| crystal | system | functional | shortest Ru-Mo distance from the solute [Å] | Bader charge of the Ru solute [e] | Voronoi volume of the Ru solute [Å³] |
|---|---|---|---|---|---|
| Ru at the Σ11 (332)[1-10] symmetric tilt grain boundary in bcc Mo | most stable site, one solute atom per 0.93 nm² | DFT-r2SCAN | 2.52 | -0.94 | 15.3 |